crystal & case & functional & remark & result \\
\hline
amorphous Ga2O3 & O atom (bonded to 3 Ga; 3.49 Å from the defect) at an O vacancy holding one H (charge +1; as H on metal; the missing O was bonded to 3 Ga; nearest metals Ga at 1.6 Å, Ga at 2.8 Å, Ga at 3.0 Å, Ga at 3.1 Å and Ga at 3.3 Å) & DFT (r2SCAN) & not checked against measurements; a learned potential made the glass; without the cell's charged background, about 0.2 eV higher per unit of positive charge; with the core hole its sign may differ & initial-state O 1s core-level binding energy shift relative to the O average in the defect-free film 0.01 eV; ΔE_B(O 1s, initial state) with respect to the same site in the defect-free cell -0.15 eV \\
Hf0.75Zr0.25O2:Ti (3.12 cat%) in the monoclinic P21/c phase & σ = 0, single SQS configuration, Hf23Zr8TiO64 & hybrid DFT (HSE06) & not checked against measurements & calculated band-gap energy (counting any defect levels) 4.70 eV \\